r²SCAN run on Fe₂CoAl₄ [#139], neutral native Al interstitial (Alᵢ), 28 atoms per supercell (remark: doubtful: the average over energy may be far from the value at the Fermi level itself, and can even change the other way) finished: density of states within about 0.4 eV of the Fermi level = 0.548 states/eV per atom
r²SCAN+D3(BJ)+SOC run on LaRu₂In₂B [#123], neutral Ru vacancy (V_Ru), 24 atoms per supercell finished: density of states within about 0.4 eV of the Fermi level = 0.466 states/eV per atom
HSEsol run on Sr2Pt4PdGa3 [P-4m2], neutral Pt vacancy (site 3 of 3), 30-atom cell finished: density of states within about 0.4 eV of the Fermi level = 0.347 states/eV per atom
GGA-PBEsol run on SmNi4Sn2 [I4/mcm] finished: density of states within about 0.4 eV of the Fermi level = 1.754 states/eV per atom, spin polarisation near the Fermi level = 60.84 %, largest spin moment on one atom = 5.540 μB
LDA run on MnRh₅Cu₂ [#139], neutral Rh-on-Mn antisite (Rh_Mn), 32 atoms per supercell finished: density of states within about 0.4 eV of the Fermi level = 1.156 states/eV per atom, spin polarisation near the Fermi level = 15.17 %, net spin moment of the cell = 6.061 μB, largest spin moment on one atom = 2.572 μB
GGA-PBEsol run on Ti₁₂Al₂SnPb [#156] finished: density of states within about 0.4 eV of the Fermi level = 1.113 states/eV per atom, highest zone-centre vibration of the computed cell = 301.7 cm⁻¹, energy of mixing from Ti6AlSn and Ti6AlPb in the P-3m1 structure = 0.653 meV/atom
HSE run on cadmium silicon arsenide [#115] finished: density of states within about 0.4 eV of the Fermi level = 0.051 states/eV per atom
HSE run on Mg3Ru3Ga2B [P31m], Si substituting for Ga, 1 in 6 finished: density of states within about 0.4 eV of the Fermi level = 0.228 states/eV per atom